Simulation summary

| Crystal | System | Functional | Remark | Isotropic ¹⁷O hyperfine coupling [MHz] | Principal ¹⁷O hyperfine value (smallest in size) [MHz] | Principal ¹⁷O hyperfine value (middle in size) [MHz] | Principal ¹⁷O hyperfine value (largest in size) [MHz] |
|---|---|---|---|---|---|---|---|
| a-InGaZnO (In:Ga:Zn = 2:1:2) | O atom (neighbours Zn at 1.90 Å (which has 4 O), Zn at 1.94 Å (4 O), In at 2.08 Å (4 O); 3.11 Å from the defect) at an O vacancy (charge +1; the missing O was bonded to 3 In; nearest metals In at 2.1 Å, In at 2.2 Å, In at 2.6 Å, In at 3.3 Å and Zn at 3.5 Å) | r²SCAN | not checked against measurements; a learned potential made the glass; this form is never the stable one in HSE06 | -47.7 | -38.1 | -38.2 | -66.9 |